First-principles data

Formula  Space group  Method  Mean atomic volume [Å³/atom]
monoclinic HfTa2Sn  P21/m, #11  r²SCAN  20